Simulation summary

Task: estimate the HSE06 result for Cd substituting for Ge (CdGe) in beta-molybdenum digermanide (space group #139) (dopant: Cd, 5.56%).
Answer: D(E) averaged from about 0.4 eV below to about 0.4 eV above EF 0.267 states/eV per atom

Task: estimate the optB88-vdW result for Au substituting for Pd (AuPd) (next to 2 Cr, 8 Pd and 2 Zn) in intermetallic CrPd6Zn (space group #47) (sublattice concentration 1/24).
Answer: D(E) averaged from about 0.4 eV below to about 0.4 eV above EF 0.924 states/eV per atom, total spin magnetic moment of the cell 0.000 μB and largest atomic spin magnetic moment 3.094 μB

Task: estimate the rVV10 result for a neutral Ag vacancy in Mg6Ag2Ga (space group P-3m1) (36-atom cell).
Answer: D(E) averaged from about 0.4 eV below to about 0.4 eV above EF 0.322 states/eV per atom

Q: What does HSE06 give for a neutral Ni-site vacancy (VNi) (next to 8 Al and 4 Ni) in intermetallic TiPtNi3Al5 (space group #1) (supercell of 30 atoms)?
A: The D(E) averaged from about 0.4 eV below to about 0.4 eV above EF is 0.334 states/eV per atom.

Q: What does HSE06 give for CaPt3Al2 (space group P6/mmm) (remark: doubtful)?
A: The D(E) averaged from about 0.4 eV below to about 0.4 eV above EF is 0.208 states/eV per atom.

Q: What does r²SCAN give for Re substituting for Cr (ReCr) in C11b Cr2Al (sublattice concentration 1/18)?
A: The D(E) averaged from about 0.4 eV below to about 0.4 eV above EF is 0.695 states/eV per atom.

Task: estimate the HSE06 result for intermetallic HfTiAg2 (space group #35).
Answer: D(E) averaged from about 0.4 eV below to about 0.4 eV above EF 0.442 states/eV per atom

Task: estimate the r²SCAN+SOC result for a neutral Zn-on-Mg antisite (next to 1 Au, 3 Mg and 12 Zn) in Mg3AuZn8 (space group Cm) (36-atom cell).
Answer: D(E) averaged from about 0.4 eV below to about 0.4 eV above EF 0.224 states/eV per atom

Task: estimate the LDA result for A15 wolfram.
Answer: D(E) averaged from about 0.4 eV below to about 0.4 eV above EF 0.408 states/eV per atom

Q: What does r²SCAN+SOC give for intermetallic LaInAl (space group #157)?
A: The D(E) averaged from about 0.4 eV below to about 0.4 eV above EF is 0.555 states/eV per atom.

Task: estimate the HISS result for a neutral Sb-on-P antisite defect (SbP) in Ti4N2PSb (space group #187) (supercell of 32 atoms).
Answer: D(E) averaged from about 0.4 eV below to about 0.4 eV above EF 0.345 states/eV per atom

Task: estimate the EV93 result for In substituting for Cr in L12 CrPt3 (space group Pm-3m) (1 in 8).
Answer: D(E) averaged from about 0.4 eV below to about 0.4 eV above EF 1.108 states/eV per atom, spin polarization P close to the Fermi level 52.76 % and largest atomic spin magnetic moment 2.908 μB

Task: estimate the r²SCAN result for a neutral Ge self-interstitial (Ge(i)) in lanthanum gallium germanide (LaGa2Ge2) (space group #164) (supercell of 30 atoms).
Answer: D(E) averaged from about 0.4 eV below to about 0.4 eV above EF 0.316 states/eV per atom

Task: estimate the AM05 result for Ge substituting for Si in Sc2Rh5B2Si (space group P4/mbm) (1 in 4).
Answer: D(E) averaged from about 0.4 eV below to about 0.4 eV above EF 0.274 states/eV per atom

Q: What does PBEsol give for Ca substituting for Sc (CaSc) in yttrium scandium arsenide (Y4ScAs5) (space group #87) (sublattice concentration 1/4)?
A: The D(E) averaged from about 0.4 eV below to about 0.4 eV above EF is 0.169 states/eV per atom.

Q: What does LDA give for indium gallium aluminum telluride (InGaAlTe4) (space group #82)?
A: The D(E) averaged from about 0.4 eV below to about 0.4 eV above EF is 0.251 states/eV per atom.

Task: estimate the LDA result for P substituting for Te (PTe) (next to 3 Mn and 1 Pd) in manganese palladium telluride (MnPdTe2) (space group #160) (sublattice concentration 1/14).
Answer: D(E) averaged from about 0.4 eV below to about 0.4 eV above EF 0.528 states/eV per atom, spin polarization P close to the Fermi level 19.56 %, total spin magnetic moment of the cell 23.98 μB and largest atomic spin magnetic moment 3.844 μB

Q: What does BLYP give for a neutral Ti-on-Ag antisite (4-fold site) in Ti3Ag3S8 (space group R-3m) (28-atom cell)?
A: The D(E) averaged from about 0.4 eV below to about 0.4 eV above EF is 0.479 states/eV per atom.

Task: estimate the PBEsol result for a neutral Sc vacancy (site 3 of 3) in Sc5BiSe4 (space group Immm) (30-atom cell).
Answer: D(E) averaged from about 0.4 eV below to about 0.4 eV above EF 0.518 states/eV per atom

Q: What does PBEsol give for KAg3Cl5F (space group Amm2)?
A: The D(E) averaged from about 0.4 eV below to about 0.4 eV above EF is 0.399 states/eV per atom.

Q: What does HSE06 give for a neutral Pd-site vacancy (VPd) (site 2 of 3) in palladium nickel germanide (Pd3NiGe4) (space group #6) (supercell of 32 atoms)?
A: The D(E) averaged from about 0.4 eV below to about 0.4 eV above EF is 0.240 states/eV per atom.

Task: estimate the HISS result for Cu substituting for Ru (Cu(Ru)) in vanadium ruthenium germanide (V5RuGe2) (space group #115) (sublattice concentration 1/4).
Answer: D(E) averaged from about 0.4 eV below to about 0.4 eV above EF 0.409 states/eV per atom

Q: What does r²SCAN+SOC give for Ca substituting for Ag (CaAg) in L12 Pt3Ag (space group #221) (sublattice concentration 1/8)?
A: The D(E) averaged from about 0.4 eV below to about 0.4 eV above EF is 0.848 states/eV per atom.

Task: estimate the PBEsol result for Mn substituting for Cu (MnCu) (site 1 of 4) in intermetallic Ag3Cu7 (space group #166) (dopant: Mn, 4.76%).
Answer: D(E) averaged from about 0.4 eV below to about 0.4 eV above EF 0.318 states/eV per atom, spin polarization P close to the Fermi level -6.12 %, total spin magnetic moment of the cell 3.853 μB and largest atomic spin magnetic moment 3.611 μB